tin triphosphide (SnP3) in R-3m; r²SCAN; superconducting temperature at other mu star (0.10): 0.36 K; superconducting temperature at other mu star (0.16): 0.00 K
rock-salt cadmium monosulfide, electrons; r²SCAN with spin–orbit coupling (remark: The undoped crystal's own electrons and holes change the coefficient by 10 μV/K or more up to 10¹⁸ per cm³ at 600 K and up to 10¹⁹ at 900 K, and the second set's often at heavier doping and lower temperature too. Those values hang on the gap, and on giving electrons and holes the same relaxation time. r2SCAN usually makes a gap too narrow. HSE06 gives these bands a gap of 1.23 eV); Seebeck coefficient at 300 K (doping 1e+18 per cm³): -407 μV/K; Seebeck coefficient at 300 K (doping 1e+19 per cm³): -216 μV/K; Seebeck coefficient at 300 K (doping 1e+20 per cm³): -69 μV/K
MnFe2Sb2(PO4)6 in R-3, at 300 K; r²SCAN+U; cubic forces at classical thermal displacements percent of harmonic: 13; four phonon percent of heat carrying phonons scattering: 28; tunnelling percent of conductivity: 49
Y3GaS6 in Cmc21, holes; r²SCAN with spin–orbit coupling; highest power factor over relaxation time (with a coefficient of at least 100 microvolt per K, 300 K): 9.4 ×10¹⁰ W/(m K² s)
BaAgAuGeSe4 in C2, at 300 K; r²SCAN+rVV10; lattice thermal conductivity: 0.66 W/(m K); isotopically pure lattice thermal conductivity: 0.67 W/(m K); lattice thermal conductivity in 100 nm grains: 0.55 W/(m K); lattice thermal diffusivity: 0.45 mm²/s; isochoric heat capacity: 1.48 MJ/(m³ K); heat capacity weighted anharmonic linewidth percent of frequency: 5.3
Zn2Ge2As3P in C2, at 300 K; r²SCAN; cubic forces at classical thermal displacements percent of harmonic: 17; four phonon percent of heat carrying phonons scattering: 8; tunnelling percent of conductivity: 0.00
CaInMo2O8 in I-4; r²SCAN+U; nearest neighbours (Mo–O): 1.78 Å; nearest neighbours (In–O): 2.21 Å; nearest neighbours (Ca–O): 2.35 Å
RbCaAs in P4/nmm, at 600 K; r²SCAN+rVV10; cubic forces at classical thermal displacements percent of harmonic: 28; four phonon percent of heat carrying phonons scattering: 26; tunnelling percent of conductivity: 12
CaMg3Si4O12 in C2, at 300 K; r²SCAN; median speed (heat carriers along the best direction): 3.1 km/s; median lifetime (heat carriers along the best direction): 3.6 ps
silver aluminium oxide (AgAlO2) in Pna21, holes; r²SCAN with spin–orbit coupling (remark: The undoped crystal's own electrons and holes change the coefficient by 10 μV/K or more up to 10¹⁸ per cm³ at 900 K, and the second set's often at heavier doping and lower temperature too. Those values hang on the gap, and on giving electrons and holes the same relaxation time. r2SCAN usually makes a gap too narrow. HSE06 gives these bands a gap of 2.35 eV); Seebeck coefficient at 300 K (doping 1e+18 per cm³): 708 μV/K; Seebeck coefficient at 300 K (doping 1e+19 per cm³): 510 μV/K; Seebeck coefficient at 300 K (doping 1e+20 per cm³): 317 μV/K; Seebeck coefficient at 300 K (doping 1e+21 per cm³): 151 μV/K
NiAs-type platinum monobismuthide; PBEsol with spin–orbit coupling; superconducting gap: 0.12 meV; London penetration depth: 38 nm; coherence length: 1000 nm; Sommerfeld coefficient with phonon enhancement: 3.4 mJ/(K² mol of formula units); states of both spins at Fermi level: 0.47 per eV per atom; plasma energy: 6.4 eV
Ca3CoIrO6 in C2/c; r²SCAN+U; rms displacement along one axis at 0 K (Ca): 0.047 Å; rms displacement along one axis at 0 K (Co): 0.046 Å; rms displacement along one axis at 0 K (Ir): 0.026 Å; rms displacement along one axis at 0 K (O): 0.059 Å
3R-indium(II) selenide, at 300 K; r²SCAN+rVV10; lattice thermal conductivity: 8.2 W/(m K); isotopically pure lattice thermal conductivity: 8.3 W/(m K); lattice thermal conductivity in 100 nm grains: 4.3 W/(m K); lattice thermal diffusivity: 6.1 mm²/s; isochoric heat capacity: 1.35 MJ/(m³ K); heat capacity weighted anharmonic linewidth percent of frequency: 0.90; vs experimental value: thermal conductivity 8.5 W/(m K) (γ, in the basal plane)
4H-zinc monosulfide, electrons; HSE06 with spin–orbit coupling; highest power factor over relaxation time (300 K): 1.8 ×10¹⁰ W/(m K² s); highest power factor over relaxation time (600 K): 5.0 ×10¹⁰ W/(m K² s); highest power factor over relaxation time (900 K): 9.1 ×10¹⁰ W/(m K² s)
indium trifluoride (InF3) in Pm-3m; r²SCAN; strongest infrared line: 549 cm-1; strongest infrared line's intensity: 720 km/mol; total infrared intensity: 1007 km/mol; highest polar longitudinal frequency: 628 cm-1
TmNi4P2 in P42/mnm; r²SCAN; superconducting temperature at other mu star without 4f moments (0.10): 0.14 K; superconducting temperature at other mu star without 4f moments (0.16): 0.00 K
Cd2OS in I-42d, holes; r²SCAN with spin–orbit coupling (remark: The undoped crystal's own electrons and holes change the coefficient by 10 μV/K or more up to 10¹⁸ per cm³ at 600 K and up to 10¹⁹ at 900 K, and the second set's often at heavier doping and lower temperature too. Those values, of which some even have their sign reversed, hang on the gap, and on giving electrons and holes the same relaxation time. r2SCAN usually makes a gap too narrow. HSE06 gives these bands a gap of 1.33 eV); Seebeck coefficient at 300 K (doping 1e+18 per cm³): 534 μV/K; Seebeck coefficient at 300 K (doping 1e+19 per cm³): 340 μV/K; Seebeck coefficient at 300 K (doping 1e+20 per cm³): 179 μV/K; Seebeck coefficient at 300 K (doping 1e+21 per cm³): 89 μV/K
Pd2Al in Pnma, at 300 K; r²SCAN (remark: metallic, and in good metals electrons carry most of the heat; the lattice part leaves out scattering by electrons, so may be too high); lattice thermal conductivity: 3.5 W/(m K); isotopically pure lattice thermal conductivity: 3.5 W/(m K); lattice thermal conductivity in 100 nm grains: 2.7 W/(m K); lattice thermal diffusivity: 1.3 mm²/s; isochoric heat capacity: 2.69 MJ/(m³ K); heat capacity weighted anharmonic linewidth percent of frequency: 2.1
aluminium monoxycarbide (Al2CO) in R-3m; r²SCAN with spin–orbit coupling (remark: The undoped crystal's own electrons and holes change the coefficient by 10 μV/K or more up to 10¹⁸ per cm³ at 900 K, and the second set's often at heavier doping and lower temperature too. Those values hang on the gap, and on giving electrons and holes the same relaxation time. r2SCAN usually makes a gap too narrow. HSE06 gives these bands a gap of 1.76 eV); undoped conductivity over relaxation time (a, 900 K): 0.0046 ×10¹⁸ per Ω m s; undoped conductivity over relaxation time (c, 900 K): 0.0050 ×10¹⁸ per Ω m s
SrCuSn2 in Cmcm; r²SCAN; plasma energy: 4.7 eV; root mean square Fermi speed: 0.80 ×10⁶ m/s; states of both spins at Fermi level: 0.34 per eV per atom; electron phonon coupling lambda: 0.46; transport electron phonon coupling: 0.48; phonon energy below which half of the transport coupling lies: 8.6 meV
ErSCl in Pmmn; r²SCAN+rVV10; rms displacement at 298 K (Er, a): 0.088 Å; rms displacement at 298 K (Er, b): 0.085 Å; rms displacement at 298 K (Er, c): 0.125 Å; rms displacement at 298 K (S, a): 0.100 Å; rms displacement at 298 K (S, b): 0.077 Å; rms displacement at 298 K (S, c): 0.120 Å
TiW3 in P4/mmm; r²SCAN; plasma energy: 7.2 eV; root mean square Fermi speed: 0.60 ×10⁶ m/s; coupling weighted logarithmic mean phonon energy: 17 meV; coupling weighted root mean square phonon energy: 21 meV; lambda times mean square phonon energy: 220 meV²; phonon energy below which half of lambda lies: 18 meV
lutetium monosilicate (Lu2SiO5) in P21/c; r²SCAN; mean phonon frequency (Lu): 138 cm-1; mean phonon frequency (Si): 588 cm-1; mean phonon frequency (O): 478 cm-1
SnO(SO4) in C2/c, electrons; HSE06 with spin–orbit coupling; Seebeck coefficient at 900 K (doping 1e+18 per cm³): -574 μV/K; Seebeck coefficient at 900 K (doping 1e+19 per cm³): -377 μV/K; Seebeck coefficient at 900 K (doping 1e+20 per cm³): -190 μV/K; Seebeck coefficient at 900 K (doping 1e+21 per cm³): -62 μV/K